Calculated properties

Within HISS, C at the Al position (C_Al) in α-Al2O3 (total spin moment of 0 μB in the -1 charge state and 1 μB in the -2 charge state, with a metastable structure in the -1 charge state) (remark: it has rearranged away from the named sites; one charge is never the lowest (negative U)) is found to have a ΔQ (-1/-2) of 6.30 amu^½ Å and a largest atomic displacement between the -1 and -2 charge states of 0.97 Å. an interstitial oxygen impurity just beneath the (0001) face of ruthenium (least strongly bound atom of the O adlayer (15.7 nm⁻², 9 per cell), lowest-energy site at a depth of 2.15 to 4.3 Å, other adatoms remaining on the surface) was studied in r²SCAN+rVV10 on rescaled rev-vdW-DF2 geometries (remark: the same calculation in rev-vdW-DF2 missed its lab check on pure metals), where its energy relative to the O adatom equals 2.85 eV. The band of the bend of OH bonded to two Hf (the higher in wavenumber of 2 such; 2 modes per cell) at the reacting site before the step O-H* + MoF6 → O-MoF5* + HF on hydroxylated (-111) surface of monoclinic HfO2 with 2.3 terminal OH/nm² and 2.3 bridging OH/nm² (cell covering 1.3 square nanometres) was studied in r²SCAN+rVV10 (remark: not checked against measurements; other bonds also changed, which the equation doesn't show), where its IR band intensity per simulation cell (electric field along the surface normal) equals 2.3 km/mol. palladium at the coincidence-lattice interface between the (001) faces of Cu and TiN (substituting on the most compressed Cu site, one solute atom per 0.83 nm², matched at 13:9 surface cells, rotated by 33.7°, TiN strained by 1.5% and 1.5%) was studied in DFT (r2SCAN) (remark: not checked against measurements; an idealized interface, with no sites tried inside the TiN), where its segregation energy from substitutional solution in bulk copper (negative when the solute is bound) equals 0.10 eV. The etch step (*Si)2(*SiH)Si(NH2) + HF(g) → (*Si)(*SiH)SiF(NH2) + *SiH (HF breaking the Si-Si back bond) on (100) face of silicon in the 2×1 reconstruction, with each dimer passivated by one NH2 and one H and NH2 confined to one side of the row (computational cell spanning 1.18 nm² in the surface plane) was studied in HSE06-D3(BJ)//r²SCAN+rVV10 (remark: not checked against measurements), where its ΔE_ads prior to reaction (< 0 when bound) equals -0.75 eV, its reaction energy from separated reactants to product equals -0.54 eV and its energy change on forming the product from the separated reactants at the most favourable site identified equals -0.70 eV. Cl on C's site next to a vacancy of Si in 4H-SiC in P63mc (on the hexagonal site of Si and the quasi-cubic site of C, net spin 1 μB at charge +2 and 2 μB at charge +1) was studied in hybrid DFT (HSE06) (remark: the spin is unsure; may be a broken-symmetry spin state), where its ΔQ (+2/+1) equals 0.79 amu^½ Å and its largest atomic displacement between the +2 and +1 charge states equals 0.08 Å. Sn at the Ga position complexed with an O interstitial (Sn_Ga–O_i) in beta-Ga2O3 in C2/m, monoclinic (charge 0, spin 1/2, on the Ga site with 6 O at a mean 2.00 Å, about C1 symmetry, nucleus: O with 3 Ga at 1.84 to 1.93 Å, 2.15 Å from the atom with the most spin) was studied in DD-PBE0 on HSE06 geometries (remark: this charge is never the stable one), where its isotropic ¹⁷O hyperfine constant A_iso equals -57.5 MHz, its ¹⁷O dipolar hyperfine coupling T (A∥ = a_iso + 2T) equals -29.1 MHz, its oxygen-17 quadrupole coupling constant (QCC) equals 4.05 MHz and its integrated spin magnetization in the atom's Voronoi volume equals 0.161 electrons. The etch step (*Sb)2GaF → the surface without it + GaF(g) (GaF leaving; once the site has reacted with 1 HF) on (110)-oriented GaSb with a clean surface (simulation cell with a 1.58 nm² cross-section parallel to the surface) was studied in HSE06-D3(BJ)//r²SCAN+rVV10 (remark: not checked against measurements; a lower path may exist; it's only for a move to another site; the saddle may be that of another motion), where its barrier height equals 1.68 eV, its energy barrier of the back reaction from the adsorbed products equals 1.10 eV and its max_(i<j) (Ej − Ei) along the reaction path, including desorption equals 1.76 eV.